r²SCAN+rVV10 predicts that Cs4US4 in I-42m has an electron density-of-states effective mass of 16 m0, an effective DOS N$_c$ (T = 300 K) of 1.6e+21 cm^-3, a spacing of the two lowest conduction bands in the spin channel of the CBM of 0.11 eV, an E$_{CBM}$(opposite spin) − E$_{CBM}$ of 0.86 eV, a m$_h$* of 29 m0 and a hole density-of-states effective mass of 13 m0.

r²SCAN+rVV10 gives Ge$_2$TeSe in R3m an electron density-of-states effective mass of 0.87 m0, an effective DOS N$_c$ (T = 300 K) of 2e+19 cm^-3, a splitting between the lowest and second-lowest conduction bands of 1.38 eV, a m$_h$* of 0.39 m0, a hole density-of-states effective mass of 1.5 m0 and a valence-band effective DOS at 300 K of 4.8e+19 cm^-3.

r2SCAN meta-GGA predicts that Ca$_2$CN$_2$F$_2$ in P-3m1 has an electron density-of-states effective mass of 0.70 m0, an effective DOS N$_c$ (T = 300 K) of 1.5e+19 cm^-3, a splitting between the lowest and second-lowest conduction bands of 1.35 eV, a m$_h$* of 6.6 m0, a hole density-of-states effective mass of 13 m0 and a valence-band effective DOS at 300 K of 1.2e+21 cm^-3.

r2SCAN meta-GGA predicts that PdTiLa$_2$As$_2$O$_2$ in P-4m2 has an electron density-of-states effective mass of 10 m0, an effective DOS N$_c$ (T = 300 K) of 8.2e+20 cm^-3, a splitting between the lowest and second-lowest conduction bands of 0.00 eV, a m$_h$* of 0.76 m0, a hole density-of-states effective mass of 2.7 m0 and a valence-band effective DOS at 300 K of 1.1e+20 cm^-3.

r²SCAN+rVV10 gives MnMg$_3$Se$_4$ in P-43m an electron density-of-states effective mass of 0.41 m0, an effective DOS N$_c$ (T = 300 K) of 6.6e+18 cm^-3, a spacing of the two lowest conduction bands in the spin channel of the CBM of 0.05 eV, a m$_h$* of 1.1 m0, a hole density-of-states effective mass of 3.2 m0 and a valence-band effective DOS at 300 K of 1.4e+20 cm^-3.

r²SCAN+rVV10 gives C8H12FeK2N12 in R-3 an electron density-of-states effective mass of 12 m0, an effective DOS N$_c$ (T = 300 K) of 1.1e+21 cm^-3, a splitting between the lowest and second-lowest conduction bands of 0.27 eV, a m$_h$* of 29 m0, a hole density-of-states effective mass of 24 m0 and a valence-band effective DOS at 300 K of 2.9e+21 cm^-3.

r2SCAN meta-GGA predicts that K$_2$HF in R-3m has an electron density-of-states effective mass of 0.58 m0, an effective DOS N$_c$ (T = 300 K) of 1.1e+19 cm^-3, a splitting between the lowest and second-lowest conduction bands of 2.90 eV, a m$_h$* of 4.7 m0, a hole density-of-states effective mass of 13 m0 and a valence-band effective DOS at 300 K of 1.1e+21 cm^-3.

r²SCAN+U gives Cr$_2$F$_7$ in Imma an electron density-of-states effective mass of 32 m0, an effective DOS N$_c$ (T = 300 K) of 4.5e+21 cm^-3, a spacing of the two lowest conduction bands in the spin channel of the CBM of 0.00 eV, a hole density-of-states effective mass of 26 m0, a valence-band effective DOS at 300 K of 3.3e+21 cm^-3 and a separation of the two highest valence bands in the VBM spin channel of 0.04 eV.

r²SCAN+rVV10 gives Sr8Sb5I in I-4 an electron density-of-states effective mass of 3.7 m0, an effective DOS N$_c$ (T = 300 K) of 1.8e+20 cm^-3, a splitting between the lowest and second-lowest conduction bands of 0.03 eV, a m$_h$* of 0.64 m0, a hole density-of-states effective mass of 0.96 m0 and a valence-band effective DOS at 300 K of 2.3e+19 cm^-3.

r²SCAN+rVV10 gives GaInZnTe$_2$S$_2$ in P1 an electron density-of-states effective mass of 0.20 m0, an effective DOS N$_c$ (T = 300 K) of 2.2e+18 cm^-3, a splitting between the lowest and second-lowest conduction bands of 1.03 eV, a m$_h$* of 0.80 m0, a hole density-of-states effective mass of 2.3 m0 and a valence-band effective DOS at 300 K of 8.7e+19 cm^-3.

r²SCAN+U gives layered LiFeSO$_5$H an electron density-of-states effective mass of 24 m0, an effective DOS N$_c$ (T = 300 K) of 3e+21 cm^-3, a spacing of the two lowest conduction bands in the spin channel of the CBM of 0.01 eV, a hole density-of-states effective mass of 19 m0, a valence-band effective DOS at 300 K of 2.1e+21 cm^-3 and a separation of the two highest valence bands in the VBM spin channel of 0.09 eV.

r²SCAN+rVV10 gives PrTbO2Br2 in P4mm an electron density-of-states effective mass of 0.64 m0, an effective DOS N$_c$ (T = 300 K) of 1.3e+19 cm^-3, a splitting between the lowest and second-lowest conduction bands of 0.24 eV, a m$_h$* of 1.9 m0, a hole density-of-states effective mass of 5.7 m0 and a valence-band effective DOS at 300 K of 3.4e+20 cm^-3.

r²SCAN+rVV10 predicts that K2LiLuCl6 in Fm-3m has an electron density-of-states effective mass of 3.5 m0, an effective DOS N$_c$ (T = 300 K) of 1.7e+20 cm^-3, a splitting between the lowest and second-lowest conduction bands of 0.00 eV, a m$_h$* of 1.9 m0, a hole density-of-states effective mass of 7.8 m0 and a valence-band effective DOS at 300 K of 5.4e+20 cm^-3.

r2SCAN meta-GGA predicts that Nb$_2$Sr$_4$O$_9$ in C2/c has an electron density-of-states effective mass of 3.2 m0, an effective DOS N$_c$ (T = 300 K) of 1.4e+20 cm^-3, a splitting between the lowest and second-lowest conduction bands of 0.04 eV, a m$_h$* of 17 m0, a hole density-of-states effective mass of 12 m0 and a valence-band effective DOS at 300 K of 1e+21 cm^-3.

r²SCAN+U predicts that ZnMnSi4O10 in P4/ncc has an electron density-of-states effective mass of 0.55 m0, an effective DOS N$_c$ (T = 300 K) of 1e+19 cm^-3, a spacing of the two lowest conduction bands in the spin channel of the CBM of 0.50 eV, a m$_h$* of 11 m0, a hole density-of-states effective mass of 8.9 m0 and a valence-band effective DOS at 300 K of 6.6e+20 cm^-3.

r²SCAN+rVV10 predicts that C$_{17}$H$_{19}$NO$_3$ in P2$_1$ has an electron density-of-states effective mass of 16 m0, an effective DOS N$_c$ (T = 300 K) of 1.6e+21 cm^-3, a splitting between the lowest and second-lowest conduction bands of 0.00 eV, a m$_h$* of 18 m0, a hole density-of-states effective mass of 16 m0 and a valence-band effective DOS at 300 K of 1.6e+21 cm^-3.

r2SCAN meta-GGA predicts that Mg$_2$Ge$_3$O$_8$ in C2/m has an electron density-of-states effective mass of 0.35 m0, an effective DOS N$_c$ (T = 300 K) of 5.2e+18 cm^-3, a splitting between the lowest and second-lowest conduction bands of 3.01 eV, a m$_h$* of 4.5 m0, a hole density-of-states effective mass of 11 m0 and a valence-band effective DOS at 300 K of 9.3e+20 cm^-3.

r2SCAN meta-GGA gives GdSF in P4/nmm an electron density-of-states effective mass of 0.51 m0, an effective DOS N$_c$ (T = 300 K) of 9.1e+18 cm^-3, a spacing of the two lowest conduction bands in the spin channel of the CBM of 0.85 eV, a m$_h$* of 0.74 m0, a hole density-of-states effective mass of 1.9 m0 and a valence-band effective DOS at 300 K of 6.7e+19 cm^-3.

r²SCAN+rVV10 gives (C$_2$H$_{10}$N$_2$)(C$_4$H$_2$O$_4$) in P-1 an electron density-of-states effective mass of 3.5 m0, an effective DOS N$_c$ (T = 300 K) of 1.6e+20 cm^-3, a splitting between the lowest and second-lowest conduction bands of 2.98 eV, a m$_h$* of 9.4 m0, a hole density-of-states effective mass of 14 m0 and a valence-band effective DOS at 300 K of 1.3e+21 cm^-3.

r²SCAN+U+rVV10 predicts that RbHgFe2Cl8 in C2/m has an electron density-of-states effective mass of 0.42 m0, an effective DOS N$_c$ (T = 300 K) of 6.9e+18 cm^-3, a spacing of the two lowest conduction bands in the spin channel of the CBM of 4.31 eV, an E$_{CBM}$(opposite spin) − E$_{CBM}$ of 0.52 eV, a m$_h$* of 6.3 m0 and a hole density-of-states effective mass of 6.4 m0.

r2SCAN meta-GGA predicts that Cs$_3$Ba$_4$C$_3$O$_9$F$_5$ in P6$_3$mc has an electron density-of-states effective mass of 1.6 m0, an effective DOS N$_c$ (T = 300 K) of 4.9e+19 cm^-3, a splitting between the lowest and second-lowest conduction bands of 0.11 eV, a hole density-of-states effective mass of 29 m0, a valence-band effective DOS at 300 K of 4e+21 cm^-3 and a splitting of the top two valence bands of 0.00 eV.

r²SCAN+rVV10 predicts that K3Ca2USe6 in C2/m has an electron density-of-states effective mass of 7.0 m0, an effective DOS N$_c$ (T = 300 K) of 4.6e+20 cm^-3, a spacing of the two lowest conduction bands in the spin channel of the CBM of 0.00 eV, a hole density-of-states effective mass of 22 m0, a valence-band effective DOS at 300 K of 2.6e+21 cm^-3 and a separation of the two highest valence bands in the VBM spin channel of 0.30 eV.

r²SCAN+rVV10 gives TaAcS$_4$ in I4$_1$/amd an electron density-of-states effective mass of 0.73 m0, an effective DOS N$_c$ (T = 300 K) of 1.6e+19 cm^-3, a splitting between the lowest and second-lowest conduction bands of 0.56 eV, a m$_h$* of 1.8 m0, a hole density-of-states effective mass of 2.8 m0 and a valence-band effective DOS at 300 K of 1.2e+20 cm^-3.

r2SCAN meta-GGA predicts that YAgSnS3 in Pnma has an electron density-of-states effective mass of 2.7 m0, an effective DOS N$_c$ (T = 300 K) of 1.1e+20 cm^-3, a splitting between the lowest and second-lowest conduction bands of 0.00 eV, a m$_h$* of 0.90 m0, a hole density-of-states effective mass of 0.88 m0 and a valence-band effective DOS at 300 K of 2.1e+19 cm^-3.

r2SCAN meta-GGA predicts that InBi$_2$O$_4$Cl in P4/mmm has an electron density-of-states effective mass of 0.29 m0, an effective DOS N$_c$ (T = 300 K) of 3.9e+18 cm^-3, a splitting between the lowest and second-lowest conduction bands of 1.77 eV, a m$_h$* of 1.0 m0, a hole density-of-states effective mass of 1.8 m0 and a valence-band effective DOS at 300 K of 6.2e+19 cm^-3.

r2SCAN meta-GGA predicts that Ca$_2$N$_2$At in C2/c has an electron density-of-states effective mass of 3.6 m0, an effective DOS N$_c$ (T = 300 K) of 1.7e+20 cm^-3, a spacing of the two lowest conduction bands in the spin channel of the CBM of 0.16 eV, a m$_h$* of 2.2 m0, a hole density-of-states effective mass of 3.4 m0 and a valence-band effective DOS at 300 K of 1.6e+20 cm^-3.

r2SCAN meta-GGA gives CsSiB$_3$O$_7$ in Pna2$_1$ an electron density-of-states effective mass of 0.53 m0, an effective DOS N$_c$ (T = 300 K) of 9.7e+18 cm^-3, a splitting between the lowest and second-lowest conduction bands of 1.25 eV, a m$_h$* of 6.2 m0, a hole density-of-states effective mass of 4.9 m0 and a valence-band effective DOS at 300 K of 2.7e+20 cm^-3.

r2SCAN meta-GGA predicts that Be$_2$AgKF$_6$ in C2/c has an electron density-of-states effective mass of 0.86 m0, an effective DOS N$_c$ (T = 300 K) of 2e+19 cm^-3, a splitting between the lowest and second-lowest conduction bands of 2.52 eV, a m$_h$* of 8.9 m0, a hole density-of-states effective mass of 17 m0 and a valence-band effective DOS at 300 K of 1.7e+21 cm^-3.

r2SCAN meta-GGA gives Y$_2$CaSi$_3$O$_{10}$ in P-1 an electron density-of-states effective mass of 0.53 m0, an effective DOS N$_c$ (T = 300 K) of 9.8e+18 cm^-3, a splitting between the lowest and second-lowest conduction bands of 0.40 eV, a m$_h$* of 7.7 m0, a hole density-of-states effective mass of 11 m0 and a valence-band effective DOS at 300 K of 9.5e+20 cm^-3.

r²SCAN+rVV10 predicts that C11H11ClN4O2 in Cc has an electron density-of-states effective mass of 6.5 m0, an effective DOS N$_c$ (T = 300 K) of 4.2e+20 cm^-3, a splitting between the lowest and second-lowest conduction bands of 0.00 eV, a m$_h$* of 3.0 m0, a hole density-of-states effective mass of 7.5 m0 and a valence-band effective DOS at 300 K of 5.1e+20 cm^-3.

r²SCAN+U predicts that TaURb$_2$O$_6$ in Fm-3m has an electron density-of-states effective mass of 8.6 m0, an effective DOS N$_c$ (T = 300 K) of 6.4e+20 cm^-3, a spacing of the two lowest conduction bands in the spin channel of the CBM of 0.00 eV, a hole density-of-states effective mass of 37 m0, a valence-band effective DOS at 300 K of 5.7e+21 cm^-3 and a separation of the two highest valence bands in the VBM spin channel of 0.72 eV.

r2SCAN meta-GGA predicts that CoYbH$_3$ in Pm-3m has an electron density-of-states effective mass of 5.2 m0, an effective DOS N$_c$ (T = 300 K) of 3e+20 cm^-3, a spacing of the two lowest conduction bands in the spin channel of the CBM of 0.82 eV, a m$_h$* of 46 m0 and a separation of the two highest valence bands in the VBM spin channel of 0.00 eV.